LAK on r²SCAN geometries run on amorphous In-Ga-Zn oxide (In:Ga:Zn = 1:1:2), In atom (bonded to 6 O at 2.07 to 2.22 Å), defect-free, quenched sample 6 (remark: such values missed their lab check, which had only other elements; a learned potential made the glass) finished: ¹¹⁵In quadrupolar coupling constant C_Q = 69 MHz
r2SCAN run on amorphous In-Ga-Zn oxide (In:Ga:Zn = 2:1:1), In atom (bonded to 5 O at 2.09 to 2.16 Å), defect-free, quenched sample 7 (remark: such values missed their lab check, which had only other elements; a learned potential made the glass) finished: ¹¹⁵In quadrupolar coupling constant C_Q = 175 MHz, quadrupole asymmetry parameter η = 0.38
LAK on r²SCAN geometries run on amorphous In-Ga-Zn oxide (In:Ga:Zn = 5:1:6), In atom (bonded to 5 O at 2.04 to 2.24 Å), defect-free, quenched sample 3 (remark: such values missed their lab check, which had only other elements; a learned potential made the glass) finished: ¹¹⁵In quadrupolar coupling constant C_Q = -143 MHz
r2SCAN run on low-density non-crystalline InGaZnO4 (mass density 5.24 g/cm³), In atom (bonded to 6 O at 2.08 to 2.28 Å), pristine, quenched model 2 (remark: such values missed their lab check, which had only other elements; a learned potential made the glass) finished: ¹¹⁵In quadrupolar coupling constant C_Q = -158 MHz, quadrupole asymmetry parameter η = 0.85
LAK on r²SCAN geometries run on amorphous In2O3, In atom (neighbours O at 2.04, 2.14, 2.18, 2.19 and 2.20 Å; nearest metal In at 3.23 Å; 2.89 Å from the defect) at interstitial H (charge +1; as a hydroxyl; nearest metals In at 2.5 Å, In at 2.5 Å, In at 2.7 Å, In at 2.8 Å and In at 2.9 Å) (remark: such values missed their lab check, which had only other elements; a learned potential made the glass) finished: ¹¹⁵In quadrupolar coupling constant C_Q = 284 MHz, quadrupole asymmetry parameter η = 0.55
HSE06 on r²SCAN geometries run on amorphous In-Ga-Zn-O (In:Ga:Zn = 4:1:1), In atom (bonded to 5 O at 2.08 to 2.25 Å), pristine, quenched model 2 (remark: such values missed their lab check, which had only other elements; a learned potential made the glass; the sign means little, as η is near 1) finished: ¹¹⁵In quadrupolar coupling constant C_Q = -143 MHz
LAK on r²SCAN geometries run on amorphous In-Ga-Zn-O (In:Ga:Zn = 4:2:3), In atom (bonded to 5 O; 3.17 Å from the defect) at interstitial H (charge +1; as a hydroxyl; nearest metals Zn at 2.3 Å, Zn at 2.4 Å, Zn at 2.8 Å, In at 2.9 Å and Zn at 2.9 Å) (remark: such values missed their lab check, which had only other elements; a learned potential made the glass) finished: ¹¹⁵In quadrupolar coupling constant C_Q = 231 MHz
HSE06 on r²SCAN geometries run on amorphous In-Ga oxide (In:Ga = 2:1), In atom (bonded to 5 O; to 6 O without the defect; 2.49 Å from the defect) at interstitial H (charge +1; as a hydroxyl; nearest metals In at 2.5 Å, In at 2.6 Å, Ga at 2.6 Å, In at 2.6 Å and In at 2.7 Å) (remark: such values missed their lab check, which had only other elements; a learned potential made the glass) finished: ¹¹⁵In quadrupolar coupling constant C_Q = 225 MHz